Calculated properties

| crystal | space group | theory | electron effective mass [m_0] |
|---|---|---|---|
| Cr2InRbO8 | C2/m | r2SCAN meta-GGA | 3.30 |
| BiAlCl6 | P21/c | r2SCAN+rVV10 | 4.20 |
| Ti3PoCl7 | P3m1 | r2SCAN+U+rVV10 | 5.20 |
| AmCs6S4 | P6_3mc | r2SCAN+rVV10 | 0.82 |
| FrTlS2O8 | R-3 | r2SCAN meta-GGA | 1.70 |
| Rb3Mn2GeCl9 | P-3m1 | r2SCAN+U+rVV10 | 0.61 |
| VCaTlS4 | P2_1/m | r2SCAN+rVV10 | 1.50 |
| CeNaTeSe | R3m | r2SCAN+rVV10 | 18.00 |
| SrCuC2O6 | P-1 | r2SCAN meta-GGA | 18.00 |
| LiAl(NH2)4 | P21/c | r2SCAN+rVV10 | 0.50 |
| Li3NiIn2O6 | C2/m | r2SCAN+U | 3.90 |
| KPb2LaBr8 | P2/m | r2SCAN+rVV10 | 0.81 |
| Cd3In2F8 | C2/m | r2SCAN+rVV10 | 0.61 |
| GaCs4Br7 | C2 | r2SCAN+rVV10 | 1.70 |
| C20H22Br2I2N8O4S2 | P-1 | r2SCAN+rVV10 | 3.10 |
| RbMn2Cl5 | Cmcm | r2SCAN+U+rVV10 | 7.70 |